First-principles data

* substitutional Cl at the Σ5(310)[001] symmetric tilt grain boundary in fcc Cu, boundary decorated with one Cl atom per 0.20 nm², elongated along its normal at 0 K with the cross-section held fixed, bicrystal cell of 40 sites, smallest width 3.6 Å, interboundary distance 12 Å: r2SCAN meta-GGA (remark: a rearranged structure's, as its atoms slid first) average of the two in-plane normal stresses at the normal-stress maximum, tension positive 5.6 GPa, shear traction on the boundary plane at the peak normal stress 0.1 GPa